With DFT-r2SCAN, we obtain for Sc$_4$GaSnN$_2$ (space group #187) a width of the hyperbolic region of 0.00 eV and an absorptive part ε$_2$ of the interband dielectric function averaged from 800 to 2500 nm of 28.
With DFT-r2SCAN, we obtain for YMnCo (space group #74) a width of the hyperbolic region of 0.00 eV and an absorptive part ε$_2$ of the interband dielectric function averaged from 800 to 2500 nm of 39.
With DFT-r2SCAN, we obtain for MgZr3N (space group Pmmm) a width of the hyperbolic region of 0.00 eV and an absorptive part ε$_2$ of the interband dielectric function averaged from 800 to 2500 nm of 29.
With DFT-r2SCAN, we obtain for MgMnGa$_2$ (space group #123) a width of the hyperbolic region of 0.00 eV and an absorptive part ε$_2$ of the interband dielectric function averaged from 800 to 2500 nm of 43.
Calculations on Y$_2$RhZn$_{16}$ (space group #160) with DFT-r2SCAN yield a width of the hyperbolic region of 0.00 eV and an absorptive part ε$_2$ of the interband dielectric function averaged from 800 to 2500 nm of 56.
With DFT-r2SCAN, we obtain for BaSr$_2$Pt$_7$B$_2$ (space group #166) a width of the hyperbolic region of 0.00 eV and an absorptive part ε$_2$ of the interband dielectric function averaged from 800 to 2500 nm of 40.
With DFT-r2SCAN, we obtain for CaNiIrGe$_2$ (space group #119) a width of the hyperbolic region of 0.00 eV and an absorptive part ε$_2$ of the interband dielectric function averaged from 800 to 2500 nm of 28.
With DFT-r2SCAN, we obtain for Sr$_2$Pt$_3$CuAl$_4$ (space group #115) a width of the hyperbolic region of 0.00 eV and an absorptive part ε$_2$ of the interband dielectric function averaged from 800 to 2500 nm of 44.
With r2SCAN+rVV10, we obtain for La$_6$As$_2$P$_3$Se (space group #12) a width of the hyperbolic region of 0.00 eV and an absorptive part ε$_2$ of the interband dielectric function averaged from 800 to 2500 nm of 1.1.
Calculations on ScZn$_2$In (space group #40) with DFT-r2SCAN yield a width of the hyperbolic region of 0.00 eV and an absorptive part ε$_2$ of the interband dielectric function averaged from 800 to 2500 nm of 37.
Calculations on PtAlO$_2$ (space group #166) with DFT-r2SCAN yield a width of the hyperbolic region of 1.48 eV and an absorptive part ε$_2$ of the interband dielectric function averaged from 800 to 2500 nm of 7.4.
Calculations on CaLaZn$_{10}$ (space group #47) with DFT-r2SCAN yield a width of the hyperbolic region of 0.00 eV and an absorptive part ε$_2$ of the interband dielectric function averaged from 800 to 2500 nm of 38.